{"compound": "bare Pt(111) slab", "system": "reaction MoCl5 → MoCl4* + Cl* at a full inhibitor layer of acetic acid (bound by AcOH → C2H3O2* + ½ H2; 7.2 per nm²), less one molecule per cell,, 1.67 nm² periodic slab model", "method": "r²SCAN+rVV10", "remark": "the inhibitors move aside, over an unknown barrier", "Bader partial charge on the reacting Pt atom in the transition-state structure [e]": 0.17, "Bader partial charge on the reacting Mo atom in the transition-state structure [e]": 2.06, "Bader partial charge on the reacting Cl atom in the transition-state structure [e]": -0.37}